Calculations on LaFe2Al2B [P4/mmm, tetragonal] with r²SCAN yield a heat of formation of -0.29 eV atom⁻¹.

With r2SCAN+rVV10, we obtain for Ba3N [P63/mcm] a heat of formation of -0.48 eV atom⁻¹.

Calculations on Y4GeS3 [I4/mmm, tetragonal] with r2SCAN+rVV10 yield a heat of formation of -2.07 eV atom⁻¹.

Calculations on LaPrS3 [Pnma, orthorhombic] with r²SCAN yield a heat of formation of -2.46 eV atom⁻¹.

With optB86b-vdW, we obtain for Na2Pt2Ge [P-3m1, trigonal] a heat of formation of -0.27 eV atom⁻¹.

Calculations on TiRhZn [P-3m1, trigonal] with r²SCAN yield a heat of formation of -0.59 eV atom⁻¹.

With r2SCAN+rVV10, we obtain for KAuSe [Cmcm, orthorhombic] (spin-unpolarized) a heat of formation of -0.80 eV atom⁻¹.

With r²SCAN, we obtain for Ba24Cr7O44(SeO4) [Cm, monoclinic] a heat of formation of -2.58 eV atom⁻¹.